Simulation summary

compound	space group	case	method	remark	result
PbZrO2Se	P4/mmm	on the lattice of BaZrO2Se	MACE-MPA-0 (machine-learned potential)	-	bulk modulus 90 GPa
Hf3SSe4Te	P3m1	-	DFT-LDA	doubtful: it includes the strain energy of another functional's geometry	energy of formation -1.35 eV per atom
Sn3Si4Ge7	R3m	+1.6% biaxial strain in the (0001) plane	GFN1-xTB (tight binding)	-	energy relative to the unstrained cell 4.478 meV/atom; mean in-plane stress, positive in tension 1.724 GPa
ordered WS1.5Te0.5	Pmn21	-	optB86b-vdW	doubtful	mean electron mass 0.54 electron masses
ZrPtGe2	Pmn21	+1.5% shear strain between [010] and [100]	PET-OMAD-S (machine-learned potential)	-	energy relative to the unstrained cell 0.842 meV/atom; shear stress 1.024 GPa
Ni3AgCu2Sn2	Cmmm	-	GGA-PBE	-	longest distance from Sn to its first shell of neighbours 2.926 Å
ScBN2	P3m1	at 5 GPa	PET-OMat-S (machine-learned potential)	-	elastic constant C11 -539.9 GPa; elastic constant C12 860.9 GPa; elastic constant C13 164.1 GPa; elastic constant C33 400.1 GPa; elastic constant C44 -282.4 GPa
Sc7AlN8	C2/m	-	GGA-PBE	-	volume 11.1 Å³ per atom